{"formula": "arsenic dangling-bond site (2 Ga + 1 In back bonds) with extra Cl near the interface that Al2O3 forms with the (110) surface of In0.5Ga0.5As", "case": "0.6 Å inside In0.5Ga0.5As from interface 1, the top In0.5Ga0.5As (110) surface capped by Al2O3", "xc": "TASK", "remark": "one site in one model; shallow levels aren't counted; a lower structure may be missing; the passivant doesn't stay bonded at the defect; the defect moves or rebonds away from this site; its depth differs with its charge", "stable defect charge at EF − EV = 0, with EV that of In0.5Ga0.5As [e]": -1, "equilibrium charge state with EF at the conduction band edge of In0.5Ga0.5As [e]": -2}